DFT results

With mBJ, we obtain for Ag on the Ge site (Ag(Ge)) in pyrite-type GeN2 (1 of 16 replaced) a net spin moment of the cell of 1 μB and a largest spin moment on one atom of 0.296 μB.
With PBEsol, we obtain for Pt substituting for Li in LiLa2FeO6 (R-3) (1 in 4) (remark: not the ground state; doubtful: the moment doesn't fit the electron count, so bands are partly filled on this k-mesh) a net spin moment of the cell of 14.34 μB and a largest spin moment on one atom of 2.859 μB.
With r²SCAN+D3(BJ)-ATM, we obtain for Hf substituting for V in NbVO5 (Pnma) (1 in 4) a net spin moment of the cell of 1 μB and a largest spin moment on one atom of 0.202 μB.
Calculations on a neutral vacant O site (Va(O)) (site 3 of 4) in BiNiLaBaO6 (Cm) (supercell of 30 atoms) with r²SCAN+rVV10 (remark: doubtful: the cells may be in different spin or electronic states, so their differences needn't come from the stated change) yield a net spin moment of the cell of 6 μB.
With r²SCAN, we obtain for Hg on the Ga site (Hg(Ga)) (site 2 of 2) in Ga6N3P2As (C222) (Hg doping level: 8.33%) a net spin moment of the cell of 0.951 μB and a largest spin moment on one atom of 0.163 μB.
Calculations on a neutral native As interstitial (As(i)) in Al5As3Se3 (Pm) (supercell of 33 atoms) with rVV10 yield a net spin moment of the cell of 0.999 μB and a largest spin moment on one atom of 0.233 μB.
With MS-PBEl, we obtain for H on the O site (H(O)) in ceria (CeO2) (Fm-3m) (1 of 32 replaced) a net spin moment of the cell of 1 μB and a largest spin moment on one atom of 0.078 μB.
Calculations on a neutral vacant O site (Va(O)) (site 2 of 2) in HCrO2 (Cc) (supercell of 32 atoms) with MS-PBEl yield a net spin moment of the cell of 0.000 μB and a largest spin moment on one atom of 3.168 μB.